Calculated properties

Compound	Space group	Case	Functional	Remark	Result
freestanding (101)-oriented Hf0.5Zr0.5O2 thin film 5 cation layers thick, cut from the ferroelectric orthorhombic Pca2_1 phase	-	polar axis c, Hf and Zr in alternate planes, bare	LDA on r2SCAN+rVV10 geometries	not checked against measurements; includes the effect of the field from its faces' net charge; it may have no barrier to the lower form; only metastable	slab energy in excess of the bulk crystal divided by the total area of both surfaces 1.967 J/m^2; total energy relative to the bulk m-phase (P21/c) 947.1 meV per cation
cubic zirconium trialuminide	No. 221	Al-on-Zr antisite defect (Al_Zr)	RPBE + defect scattering theory	not checked against measurements	residual resistivity per atomic percent in the dilute limit 13.0 μΩ cm per at.%
trigonal SrAl2Si2	No. 164	r2SCAN structure	r2SCAN + SOC	-	average carrier speed at the Fermi level 4.10 ×10⁵ m/s
ionizing electron–MnBr(CO)5 collision producing MnBr(CO)4 + CO⁺ + 2e in the gas phase	-	-	PBE0-D3(BJ)//ωB97X-D3(BJ)	not checked against measurements	thermochemical reaction threshold ΔE(0 K) 15.25 eV
TaCl5 adsorbed on bare α-quartz SiO2(0001), closed by siloxane bridges	-	coverage 0.70 per nm², intact	HSE06-D3//r2SCAN+rVV10	not checked against measurements	ΔE_ads (negative means binding) -0.62 eV
hydroxylated monoclinic HfO2(-111) with terminal and bridging OH densities of 2.3 and 2.3 nm⁻² respectively	-	band of the bend of CH bonded to two C (the 6th highest in wavenumber of 9 such; 3 modes per cell) at the reacting site after the step OH* + aniline → NHPh* + H2O, 1.3 nm² cell	r2SCAN+rVV10	such values missed their lab check in r2SCAN+rVV10; the product may have lower forms	harmonic vibrational frequency of the band's lowest mode 987 1/cm; position of the band's highest-lying mode in the harmonic approximation 1020 1/cm
reaction Al(C2H5)2(dmap)* → Al(C2H5)2* + dmap* on Al-terminated θ-CuAl2(001)	-	dmap: 1-dimethylamino-2-propoxide	harmonic transition-state theory on optB88-vdW//rev-vdW-DF2	the same calculation in rev-vdW-DF2 missed its lab check on barriers; the barrier may be too low, as DFT didn't follow the whole path; the barrier may be far too high, as the path may not begin at the reactant's lowest pose; an earlier saddle may be higher	decadic logarithm of the forward rate coefficient in s⁻¹ at 200 °C -1.9; decadic logarithm of the forward rate coefficient in s⁻¹ at 300 °C 0.7; decadic logarithm of the forward rate coefficient in s⁻¹ at 400 °C 2.5; log10 of the reverse rate coefficient in s⁻¹ per surface site at 300 °C, for unit coverages of the reacting species 3.2; log10 of the probability of reaction per surface impingement from the gas at 300 °C -1.8
cubic dysprosium(III) oxide	No. 206	substitutional F impurity at the O site (F_O)	r2SCAN with HSE06 band edges	a further charge may be stable; this method missed its lab check	most positive thermodynamically stable charge state 1 e; lowest value of q among the stable charge states 0.00 e
gas-phase reaction TiCl4 + NH3 → TiCl3(NH2) + HCl	-	-	transition-state theory on CCSD(T)//PBE0-D3(BJ)	not checked against measurements; the barrier from the reactants' complex may be much higher	log10 k_eff (s⁻¹) per molecule at 100 Pa co-reactant pressure and 200 °C -6.0; log10 k_eff (s⁻¹) per molecule at 100 Pa co-reactant pressure and 300 °C -4.3; log10 k_eff (s⁻¹) per molecule at 100 Pa co-reactant pressure and 400 °C -3.2
cubic ruthenium aluminide	No. 221	substitutional Sb impurity at the Al site (Sb_Al)	DFT-r2SCAN	-	ΔV_rel, 216-site supercell 6.4 Å^3; shortest defect–Ru distance 2.61 Å; Bader charge on the Sb point-defect atom 0.44 e
amorphous InGaZnO4 (a-InGaZnO4)	-	O atom (neighbours Ga at 1.92 Å (which has 4 O), Ga at 2.12 Å (5 O), In at 2.16 Å (5 O), In at 2.22 Å (5 O); 3.6 Å from the defect) at interstitial H (charge -1; as H on metal; nearest metals Zn at 1.7 Å, In at 1.9 Å, Zn at 2.6 Å, Zn at 3.4 Å and Ga at 3.4 Å)	HSE06 on r2SCAN geometries	such values missed their lab check; a learned potential made the glass; usually not the lowest form at this charge	¹⁷O quadrupole coupling C_Q (eQV_zz/h) 3.06 MHz; EFG asymmetry parameter η 0.34
H2O/Ru(10-11)	-	-	detailed balance with unit sticking on r2SCAN+rVV10//rev-vdW-DF2	the same calculation in rev-vdW-DF2 missed its lab check on binding energies	log10 of the thermal desorption rate constant k_des in s⁻¹ at 200 °C 7.3; log10 of the thermal desorption rate constant k_des in s⁻¹ at 300 °C 8.5; log10 of the thermal desorption rate constant k_des in s⁻¹ at 400 °C 9.4
dissociation of SiH2Cl* into SiHCl* and H* on the Si-terminated HfSi(210) surface (lattice parameters b < c < a)	-	-	harmonic transition-state theory on r2SCAN+rVV10//rev-vdW-DF2	the same calculation in rev-vdW-DF2 missed its lab check on barriers	decadic logarithm of the forward rate coefficient in s⁻¹ at 200 °C 10.4; decadic logarithm of the forward rate coefficient in s⁻¹ at 300 °C 10.9; decadic logarithm of the forward rate coefficient in s⁻¹ at 400 °C 11.2; log10 of the reverse rate coefficient in s⁻¹ per surface site at 300 °C, for unit coverages of the reacting species 10.9
Mo(C6H6)(CO)3(g) + 6 HCOOH(g) → Mo(s) + 15 CO(g) + 9 H2(g)	-	-	CCSD(T) with measured sublimation enthalpies	-	enthalpy of reaction at 298 K 9.35 eV
one Ag atom on free-standing pristine monolayer GaS	-	-	rev-vdW-DF2 on r2SCAN+rVV10 geometries	not checked against measurements	energy barrier for passing through the monolayer from the landing site 1.35 eV
CH2NH2* on Al/Sc-terminated Al3Sc(111)	-	-	optB88-vdW//rev-vdW-DF2	the same calculation in rev-vdW-DF2 missed its lab check	E_form (ref. CH4(g), NH3(g), H2(g)) 0.42 eV